Simulation summary

C18H22CuN4O8S2 in #2 by r²SCAN+rVV10 -> density-of-states mass of conduction electrons 3.9 m₀, effective DOS Nc (T = 300 K) 1.9e+20 cm^-3, energy offset of the next same-spin conduction band 0.56 eV, separation between Ec↑ and Ec↓ 0.00 eV, effective hole mass 8.1 m₀, hole density-of-states effective mass 7.2 m₀
cerium cobalt titanium sulfide Ce2CoTiS5 in #36 by r2SCAN meta-GGA -> density-of-states mass of conduction electrons 3.5 m₀, effective DOS Nc (T = 300 K) 1.6e+20 cm^-3, energy offset of the next same-spin conduction band 0.00 eV, separation between Ec↑ and Ec↓ 0.17 eV, effective hole mass 1.5 m₀, hole density-of-states effective mass 1.1 m₀